{"formula": "SnCdP2 chalcopyrite", "case": "palladium at the tin position, 1 in 8", "xc": "HSE06 hybrid DFT", "energy of substitution [eV]": 2.0}
{"formula": "PbO2", "sg": "Pnma", "case": "rhenium at the lead position, 1 in 8", "xc": "WC", "remark": "doubtful: it includes the strain energy of another functional's geometry", "energy of substitution [eV]": -4.6}
{"formula": "W2P3", "sg": "C2/m", "case": "arsenic at the phosphorus position (site 1 of 3), 1 in 18", "xc": "SOGGA11", "remark": "doubtful: it includes the strain energy of another functional's geometry", "energy of substitution [eV]": 0.7}
{"formula": "Cu2CaO3", "sg": "Pmmn", "case": "scandium at the calcium position, 1 in 8", "xc": "r2SCAN+SOC", "remark": "doubtful: it includes the strain energy of another functional's geometry", "energy of substitution [eV]": -1.9}